Simulation summary

| crystal | space group | system | functional | remark | surface energy [J/m²] |
|---|---|---|---|---|---|
| TiMnFe4 | F-43m | (111) surface | DFT (r2SCAN) | - | 2.29 |
| Co7Ge3 | C2/m | (31-2) surface | DFT (r2SCAN) | - | 1.42 |
| orthorhombic YCo₂NiZn₂ (100) surface | Cmmm, no. 65 | - | DFT (r2SCAN) | - | 1.60 |
| rhombohedral LiGe (0001) surface | R3̄m, no. 166 | - | DFT (r2SCAN) | - | 0.35 |
| tetragonal MgAl₂Se₄ (101) surface | I4̄, no. 82 | - | r2SCAN+rVV10 | may be polar | 0.67 |
| monoclinic Mn₃Te₂Cl₄ (201̄) surface | P2₁/c, no. 14 | - | r2SCAN+rVV10 | may be polar | 0.35 |
| Fe4Be3Si | I4/mcm | (310) surface | DFT (PBEsol) | - | 2.74 |
| hexagonal TiNiSn (112̄0) surface | P6₃mc, no. 186 | no spin | DFT (r2SCAN) | - | 1.94 |
| AlCr7O12 | P3 | (10-12) surface | r2SCAN+U | - | 1.74 |
| triclinic AgSbSe (001) surface | P1̄, no. 2 | - | r2SCAN+rVV10 | - | 0.45 |
| Na4Li7Cu3SnTe9 | C2221 | (100) surface | DFT (r2SCAN) | - | 0.22 |
| orthorhombic Nb₂MnB₄ (015) surface | Immm, no. 71 | - | DFT (r2SCAN) | - | 2.69 |
| tetragonal HgIn₂SnAs₄ (100) surface | I4̄2m, no. 121 | - | r2SCAN+rVV10 | - | 0.74 |
| rhombohedral Ta₃C₂ (011̄8) surface | R3̄m, no. 166 | - | DFT (r2SCAN) | - | 2.61 |
| cubic MnNiGe (210) surface | F4̄3m, no. 216 | - | DFT (r2SCAN) | - | 1.59 |
| orthorhombic Ni₃Ga₂As (031) surface | Pnma, no. 62 | no spin | DFT (r2SCAN) | - | 1.31 |
| orthorhombic PdSi₂P₃ (011) surface | Imm2, no. 44 | - | DFT (r2SCAN) | - | 1.02 |
| orthorhombic DyPtAu (010) surface | Cmcm, no. 63 | - | DFT (r2SCAN) | - | 1.15 |
| rhombohedral Co₃Cu₅ (011̄8) surface | R3̄m, no. 166 | - | DFT (r2SCAN) | - | 1.84 |
| hexagonal CoPd₃As₂ (101̄2) surface | P6̄2m, no. 189 | no spin | DFT (r2SCAN) | - | 1.05 |
| hexagonal Li₃In₃Sn₅ (213̄0) surface | P6₃mc, no. 186 | - | r2SCAN+rVV10 | - | 0.63 |
| Ca2NiCoN2 | P42/mnm | (111) surface | DFT (PBEsol) | - | 1.47 |
| triclinic Cd₃InCr₈AsSe₃S₁₂ (11̄0) surface | P1, no. 1 | - | DFT (r2SCAN) | may be polar | 0.72 |
| WRe3 | P42/mmc | (111) surface | DFT (r2SCAN) | - | 3.42 |
| hexagonal FeCo₃Ni₃B₃ (101̄0) surface | P6₃mc, no. 186 | - | DFT (PBEsol) | - | 2.68 |
| cubic ordered Mg₀.₁₂₅Hg₀.₈₇₅Te (110) surface | F4̄3m, no. 216 | - | r2SCAN+rVV10 | - | 0.28 |
| orthorhombic Mn₂C (121) surface | Pbcn, no. 60 | - | DFT (r2SCAN) | - | 1.87 |
| VSCl | P21/m | (10-2) surface | r2SCAN+rVV10 | - | 0.28 |
| hexagonal ordered ZrSb₀.₅P₀.₅ (101̄3) surface | P6₃/mmc, no. 194 | - | DFT (r2SCAN) | - | 1.44 |
| trigonal Th₂Fe₉Si (101̄1) surface | P3m1, no. 156 | - | DFT (r2SCAN) | - | 1.91 |
| rhombohedral NaFeSe₂ (112̄0) surface | R3, no. 146 | - | r2SCAN+rVV10 | - | 0.45 |
| rhombohedral Ta₆Ni₇Sn₇ (123̄2) surface | R3, no. 146 | no spin | DFT (r2SCAN) | - | 1.96 |